Q: What does Boltzmann equation in r2SCAN+U give for tetragonal NaPb2Mn2V3O12 (I-42d, No. 122) (remark: without scattering by spins)?
A: The ratio of κph along the most conductive direction to that along the least conductive (300 K, Boltzmann equation, r²SCAN+U) is 1.01, the lowest directional κL at room temperature (r2SCAN+U, phonon BTE) is 1.05 W m-1 K-1 and the κl,avg (300 K, phonon BTE, r2SCAN+U) is 1.05 W m-1 K-1.